First-principles data

orthorhombic CsGdCrS₃ (Cmcm, #63) by r²SCAN+rVV10 -> volume 27.4 A^3/atom
Cu6IrO8Cl (Fm-3m) by r²SCAN+U -> volume 11.6 A^3/atom
monoclinic CaZr(PO₄)₂ (C2/m, #12) by r²SCAN -> volume 13.2 A^3/atom
monoclinic K₂Cu₂PuTe₄ (C2/m, #12) by r²SCAN+rVV10 -> volume 29.6 A^3/atom
SrPt2O4 (P-1) by r²SCAN -> volume 13.3 A^3/atom
orthorhombic YCoGe₂ (Cmcm, #63) by r²SCAN -> volume 17.5 A^3/atom
orthorhombic MnZr₂N₃ (Immm, #71) by r²SCAN -> volume 11.1 A^3/atom
ScMnAsO (P4/nmm) by r²SCAN -> volume 15.4 A^3/atom
HgFeO3 (P21/m) by r²SCAN+U+rVV10 -> volume 13.7 A^3/atom
orthorhombic Fr₃InAs₂ (Ibam, #72) by r²SCAN+rVV10 -> volume 41.6 A^3/atom
orthorhombic Pt₃Cu₄Zn (Immm, #71) by r²SCAN -> volume 13.2 A^3/atom
orthorhombic Cs₂CdSiSe₄ (Fddd, #70) by r²SCAN+rVV10 -> volume 34.5 A^3/atom